{"compound": "orthorhombic Bi₁₂FeO₂₀", "space_group": "I222", "method": "r²SCAN+U and HSE06", "maximum squared thickness-shear coupling factor [%]": 19.9, "highest transverse thin-film piezoelectric coefficient e_31,f [C/m2]": 2.28, "maximum thin-film energy harvesting figure of merit [GPa]": 10.2}
{"compound": "MgHgSeS", "space_group": "R3m", "method": "r²SCAN+rVV10 and r²SCAN", "maximum squared thickness-shear coupling factor [%]": 5.9, "highest transverse thin-film piezoelectric coefficient e_31,f [C/m2]": 0.53, "maximum thin-film energy harvesting figure of merit [GPa]": 2.4}